Computed values

crystal & system & method & remark & isotropic ¹¹⁵In hyperfine coupling [MHz] & principal ¹¹⁵In hyperfine value (smallest in size) [MHz] & principal ¹¹⁵In hyperfine value (middle in size) [MHz] & principal ¹¹⁵In hyperfine value (largest in size) [MHz] \\
\hline
InGaZnO$_4$ in the amorphous state & In atom (neighbours O at 2.09, 2.11, 2.14, 2.17 and 2.21 Å; nearest metal Zn at 3.12 Å; 5.17 Å from the defect) at an O vacancy (charge +1; the missing O was bonded to 1 In, 1 Ga and 1 Zn; nearest metals In at 1.9 Å, Zn at 2.1 Å, Ga at 2.3 Å, In at 3.0 Å and In at 3.4 Å) & LAK on r2SCAN geometries & not checked against measurements; a learned potential made the glass; it may ionize in a larger cell; the isotropic part lacks core polarization; this form is never the stable one in HSE06 & 103 & 101 & 101 & 106 \\
amorphous oxide with a metal composition of In:Ga:Zn = 2:1:2 & In atom (neighbours O at 2.10, 2.12, 2.17, 2.19 and 2.25 Å; nearest metal In at 3.24 Å; 2.22 Å from the defect) at an O vacancy (charge +1; the missing O was bonded to 2 In, 1 Ga and 1 Zn; nearest metals Zn at 1.9 Å, In at 2.2 Å, Ga at 2.4 Å, In at 2.6 Å and Zn at 3.1 Å) & LAK on r2SCAN geometries & not checked against measurements; a learned potential made the glass; it may ionize in a larger cell; the isotropic part lacks core polarization; this form is never the stable one in HSE06 & 457 & 444 & 445 & 481 \\
amorphous oxide with a metal composition of In:Ga:Zn = 4:2:3 & In atom (neighbours O at 2.07, 2.09, 2.13, 2.20 and 2.29 Å; H at 2.38 Å; nearest metal In at 2.92 Å; 2.38 Å from the defect) at interstitial H (charge 0; as H on metal; nearest metals Zn at 1.7 Å, In at 2.4 Å, Zn at 3.0 Å, In at 3.2 Å and Zn at 3.2 Å) & HSE06 on r2SCAN geometries & a learned potential made the glass; the structure isn't a minimum in HSE06; this method's Ga and In couplings were 30 to 70% too small in two measured radicals; the isotropic part lacks core polarization; this form is never the stable one in HSE06 & -119 & -103 & -126 & -128 \\
amorphous oxide with a metal composition of In:Ga:Zn = 5:1:6 & In atom (neighbours O at 2.09, 2.24, 2.26, 2.31 and 2.36 Å; nearest metal In at 3.26 Å; 2.0 Å from the defect) with the most spin in its sphere at an O vacancy (charge +1; the missing O was bonded to 2 In and 2 Zn; nearest metals In at 2.0 Å, Zn at 2.0 Å, In at 2.5 Å, Zn at 2.7 Å and Zn at 3.1 Å) & LAK on r2SCAN geometries & not checked against measurements; a learned potential made the glass; it may ionize in a larger cell; the isotropic part lacks core polarization; this form is never the stable one in HSE06 & 2935 & 2882 & 2882 & 3040 \\
amorphous In-Zn oxide (In:Zn = 5:1) & In atom (neighbours O at 2.08, 2.16, 2.18, 2.19 and 2.33 Å; nearest metal Zn at 3.12 Å; 2.14 Å from the defect) at an O vacancy (charge +1; the missing O was bonded to 3 In; nearest metals In at 1.9 Å, In at 2.0 Å, In at 2.1 Å, In at 3.5 Å and In at 3.8 Å) & DFT (r2SCAN) & not checked against measurements; a learned potential made the glass; it may ionize in a larger cell; this method's Ga and In couplings were 30 to 70% too small in two measured radicals; the isotropic part lacks core polarization; this form is never the stable one in HSE06 & 537 & 521 & 523 & 568 \\
amorphous In-Ga-Zn oxide (In:Ga:Zn = 1:2:1) & In atom (neighbours O at 2.09, 2.14, 2.17, 2.21 and 2.27 Å; nearest metal Ga at 2.97 Å; 2.28 Å from the defect) with the most spin in its sphere at an O vacancy (charge +1; the missing O was bonded to 2 In, 1 Ga and 1 Zn; nearest metals Zn at 2.1 Å, In at 2.2 Å, In at 2.3 Å, Ga at 2.5 Å and In at 3.3 Å) & HSE06 on r2SCAN geometries & not checked against measurements; a learned potential made the glass; this method's Ga and In couplings were 30 to 70% too small in two measured radicals; the isotropic part lacks core polarization; this form is never the stable one in HSE06 & 1623 & 1557 & 1562 & 1751 \\
amorphous oxide with a metal composition of In:Ga:Zn = 3:1:1 & In atom (neighbours O at 2.06, 2.09, 2.29 and 2.30 Å; H at 1.79 Å; nearest metal Zn at 3.14 Å; 1.79 Å from the defect) at an O vacancy holding one H (charge 0; as H on metal; the missing O was bonded to 4 In; nearest metals In at 2.1 Å, In at 2.1 Å, In at 2.6 Å, In at 2.6 Å and In at 2.9 Å) & DFT (r2SCAN) & not checked against measurements; a learned potential made the glass; it may ionize in a larger cell; this method's Ga and In couplings were 30 to 70% too small in two measured radicals; the isotropic part lacks core polarization; this form is never the stable one in HSE06 & 454 & 438 & 439 & 486 \\
amorphous oxide of In and Ga in the atomic ratio 3:1 & In atom (neighbours O at 2.06, 2.09, 2.09 and 2.10 Å; nearest metal Ga at 3.18 Å; 2.3 Å from the defect) at an O vacancy (charge +1; the missing O was bonded to 4 In; nearest metals In at 2.0 Å, In at 2.3 Å, In at 2.6 Å, In at 3.4 Å and In at 3.9 Å) & HSE06 on r2SCAN geometries & not checked against measurements; a learned potential made the glass; it may ionize in a larger cell; this method's Ga and In couplings were 30 to 70% too small in two measured radicals; the isotropic part lacks core polarization; this form is never the stable one in HSE06 & 584 & 562 & 564 & 625 \\
amorphous oxide of In and Ga in the atomic ratio 1:1 & In atom (neighbours O at 2.07, 2.10, 2.12 and 2.17 Å; nearest metal Ga at 2.99 Å; 2.06 Å from the defect) with the most spin in its sphere at an O vacancy (charge +1; the missing O was bonded to 3 In and 1 Ga; nearest metals In at 2.1 Å, In at 2.2 Å, In at 2.5 Å, Ga at 3.2 Å and Ga at 3.2 Å) & LAK on r2SCAN geometries & not checked against measurements; a learned potential made the glass; the isotropic part lacks core polarization; this form is never the stable one in HSE06 & 2065 & 1994 & 2000 & 2200 \\
amorphous oxide of In and Zn in the atomic ratio 1:1 & In atom (neighbours O at 2.04, 2.13, 2.16, 2.25 and 2.33 Å; nearest metal Zn at 3.01 Å; 5.35 Å from the defect) at an O vacancy (charge +1; the missing O was bonded to 2 In and 1 Zn; nearest metals In at 2.0 Å, Zn at 2.1 Å, In at 2.3 Å, In at 3.1 Å and Zn at 3.8 Å) & DFT (r2SCAN) & not checked against measurements; a learned potential made the glass; it may ionize in a larger cell; this method's Ga and In couplings were 30 to 70% too small in two measured radicals; the isotropic part lacks core polarization; this form is never the stable one in HSE06 & 64.2 & 62.9 & 63.4 & 66.4 \\
amorphous oxide with a metal composition of In:Ga:Zn = 1:1:2 & In atom (neighbours O at 2.04, 2.11, 2.13, 2.16 and 2.21 Å; nearest metal Ga at 2.99 Å; 4.44 Å from the defect) at an O vacancy (charge +1; the missing O was bonded to 2 Ga and 1 Zn; nearest metals Ga at 1.6 Å, Ga at 2.0 Å, Zn at 2.3 Å, Zn at 3.5 Å and Ga at 3.6 Å) & LAK on r2SCAN geometries & not checked against measurements; a learned potential made the glass; the isotropic part lacks core polarization; this form is never the stable one in HSE06 & 48.0 & 46.6 & 47.2 & 50.2 \\
amorphous oxide with a metal composition of In:Ga:Zn = 1:3:2 & In atom (neighbours O at 2.18, 2.19, 2.20, 2.21, 2.24 and 2.31 Å; nearest metal In at 3.27 Å; 4.57 Å from the defect) at an O vacancy holding two H (charge +1; as one H on metal and a hydroxyl; the missing O was bonded to 2 Ga and 2 Zn; nearest metals Zn at 1.7 Å, Ga at 1.9 Å, Ga at 2.3 Å, Zn at 2.5 Å and Ga at 3.4 Å) & DFT (r2SCAN) & not checked against measurements; a learned potential made the glass; it may ionize in a larger cell; this method's Ga and In couplings were 30 to 70% too small in two measured radicals; the isotropic part lacks core polarization; this form is never the stable one in HSE06 & 310 & 307 & 307 & 317 \\
amorphous oxide of In and Zn in the atomic ratio 2:1 & In atom (neighbours O at 2.08, 2.18, 2.22, 2.26 and 2.28 Å; nearest metal In at 3.01 Å; 1.88 Å from the defect) at an O vacancy (charge +1; the missing O was bonded to 3 In; nearest metals In at 1.5 Å, In at 1.9 Å, In at 3.4 Å, Zn at 3.5 Å and In at 3.5 Å) & LAK on r2SCAN geometries & not checked against measurements; a learned potential made the glass; it may ionize in a larger cell; the isotropic part lacks core polarization; this form is never the stable one in HSE06 & 781 & 732 & 735 & 875 \\
amorphous oxide of In and Zn in the atomic ratio 1:2 & In atom (neighbours O at 2.06, 2.08, 2.17, 2.20 and 2.22 Å; nearest metal Zn at 2.91 Å; 3.12 Å from the defect) at interstitial H (charge 0; as H on metal; nearest metals Zn at 1.8 Å, Zn at 1.8 Å, In at 3.0 Å, In at 3.1 Å and Zn at 3.2 Å) & LAK on r2SCAN geometries & a learned potential made the glass; the structure isn't a minimum in HSE06; the isotropic part lacks core polarization; this form is never the stable one in HSE06 & -21.7 & -21.2 & -21.6 & -22.4 \\
amorphous oxide with a metal composition of In:Ga:Zn = 1:4:1 & In atom (neighbours O at 2.08, 2.21, 2.25, 2.27 and 2.30 Å; nearest metal Ga at 2.76 Å; 2.13 Å from the defect) with the most spin in its sphere at an O vacancy (charge +1; the missing O was bonded to 1 In, 2 Ga and 1 Zn; nearest metals In at 2.1 Å, Ga at 2.4 Å, Zn at 2.6 Å, Ga at 2.8 Å and Zn at 3.2 Å) & LAK on r2SCAN geometries & not checked against measurements; a learned potential made the glass; the isotropic part lacks core polarization; this form is never the stable one in HSE06 & 3669 & 3575 & 3579 & 3853 \\
amorphous oxide with a metal composition of In:Ga:Zn = 5:1:3 & In atom (neighbours O at 2.12, 2.19, 2.21, 2.26 and 2.26 Å; nearest metal In at 3.11 Å; 2.02 Å from the defect) with the most spin in its sphere at an O vacancy (charge +1; the missing O was bonded to 4 In; nearest metals In at 2.0 Å, In at 2.0 Å, In at 2.3 Å, In at 3.6 Å and In at 3.7 Å) & LAK on r2SCAN geometries & not checked against measurements; a learned potential made the glass; it may ionize in a larger cell; the isotropic part lacks core polarization; this form is never the stable one in HSE06 & 1383 & 1334 & 1336 & 1479 \\
amorphous oxide with a metal composition of In:Ga:Zn = 1:3:6 & In atom (neighbours O at 2.06, 2.08, 2.08, 2.18 and 2.22 Å; nearest metal Zn at 2.94 Å; 6.5 Å from the defect) at an O vacancy holding one H (charge 0; as H on metal; the missing O was bonded to 1 In and 2 Zn; nearest metals Zn at 1.8 Å, In at 2.2 Å, Zn at 2.5 Å, Zn at 2.8 Å and Zn at 3.0 Å) & LAK on r2SCAN geometries & not checked against measurements; a learned potential made the glass; it may ionize in a larger cell; the isotropic part lacks core polarization; this form is never the stable one in HSE06 & 87.0 & 87.0 & 87.0 & 88.0 \\
amorphous oxide of In and Ga in the atomic ratio 1:2 & In atom (neighbours O at 2.08, 2.09, 2.23, 2.28, 2.30 and 2.38 Å; nearest metal In at 3.03 Å; 4.56 Å from the defect) at an O vacancy (charge +1; the missing O was bonded to 2 In and 1 Ga; nearest metals Ga at 1.9 Å, In at 2.7 Å, Ga at 3.0 Å, Ga at 3.2 Å and In at 3.2 Å) & HSE06 on r2SCAN geometries & not checked against measurements; a learned potential made the glass; it may ionize in a larger cell; this method's Ga and In couplings were 30 to 70% too small in two measured radicals; the isotropic part lacks core polarization; this form is never the stable one in HSE06 & 75.5 & 74.7 & 75.0 & 76.7 \\
amorphous oxide with a metal composition of In:Ga:Zn = 3:1:2 & In atom (neighbours O at 2.05, 2.14, 2.15, 2.15 and 2.31 Å; nearest metal In at 3.20 Å; 2.2 Å from the defect) at an O vacancy (charge +1; the missing O was bonded to 3 In; nearest metals In at 2.0 Å, In at 2.0 Å, In at 2.2 Å, Ga at 3.5 Å and Zn at 3.7 Å) & LAK on r2SCAN geometries & not checked against measurements; a learned potential made the glass; the isotropic part lacks core polarization; this form is never the stable one in HSE06 & 310 & 292 & 295 & 342 \\
amorphous In-Ga-Zn oxide (In:Ga:Zn = 3:2:1) & In atom (neighbours O at 2.05, 2.13, 2.13, 2.19 and 2.22 Å; nearest metal In at 3.06 Å; 4.76 Å from the defect) at an O vacancy (charge +1; the missing O was bonded to 1 In and 2 Ga; nearest metals In at 2.1 Å, Ga at 2.2 Å, Ga at 2.4 Å, Ga at 3.2 Å and In at 3.8 Å) & DFT (r2SCAN) & not checked against measurements; a learned potential made the glass; this method's Ga and In couplings were 30 to 70% too small in two measured radicals; the isotropic part lacks core polarization; this form is never the stable one in HSE06 & 50.9 & 49.5 & 49.8 & 53.6 \\
amorphous oxide with a metal composition of In:Ga:Zn = 4:1:1 & In atom (neighbours O at 2.05, 2.06, 2.06 and 2.32 Å; H at 2.35 Å; nearest metal Ga at 3.15 Å; 2.35 Å from the defect) at an O vacancy holding one H (charge 0; as H on metal; the missing O was bonded to 3 In and 1 Ga; nearest metals In at 2.1 Å, In at 2.4 Å, Ga at 2.6 Å, In at 3.0 Å and In at 3.0 Å) & DFT (r2SCAN) & not checked against measurements; a learned potential made the glass; this method's Ga and In couplings were 30 to 70% too small in two measured radicals; the isotropic part lacks core polarization; this form is never the stable one in HSE06 & 312 & 270 & 275 & 389 \\
amorphous In-Ga-Zn oxide (In:Ga:Zn = 2:1:1) & In atom (neighbours O at 2.02, 2.07, 2.10 and 2.56 Å; nearest metal Zn at 2.97 Å; 1.99 Å from the defect) with the most spin in its sphere at an O vacancy (charge +1; the missing O was bonded to 3 In and 1 Zn; nearest metals Zn at 1.9 Å, In at 2.0 Å, In at 2.4 Å, In at 2.7 Å and Zn at 3.5 Å) & DFT (r2SCAN) & not checked against measurements; a learned potential made the glass; this method's Ga and In couplings were 30 to 70% too small in two measured radicals; the isotropic part lacks core polarization; this form is never the stable one in HSE06 & 2071 & 1992 & 1992 & 2229 \\
amorphous oxide of In and Ga in the atomic ratio 1:5 & In atom (neighbours O at 2.06, 2.08, 2.09, 2.12 and 2.17 Å; nearest metal Ga at 3.13 Å; 4.52 Å from the defect) at an O vacancy (charge +1; the missing O was bonded to 3 Ga; nearest metals Ga at 1.7 Å, Ga at 2.7 Å, Ga at 2.7 Å, Ga at 3.2 Å and Ga at 3.3 Å) & LAK on r2SCAN geometries & not checked against measurements; a learned potential made the glass; the isotropic part lacks core polarization; this form is never the stable one in HSE06 & 206 & 200 & 201 & 216 \\
amorphous oxide with a metal composition of In:Ga:Zn = 2:1:3 & In atom (neighbours O at 2.08, 2.13, 2.13, 2.15, 2.16 and 2.56 Å; nearest metal Zn at 2.99 Å; 4.53 Å from the defect) at an O vacancy holding one H (charge 0; as H on metal; the missing O was bonded to 1 In and 3 Zn; nearest metals Zn at 1.9 Å, Zn at 2.2 Å, In at 2.2 Å, Zn at 2.4 Å and Zn at 3.2 Å) & LAK on r2SCAN geometries & not checked against measurements; a learned potential made the glass; it may ionize in a larger cell; the isotropic part lacks core polarization; this form is never the stable one in HSE06 & 87.0 & 83.0 & 84.0 & 94.0 \\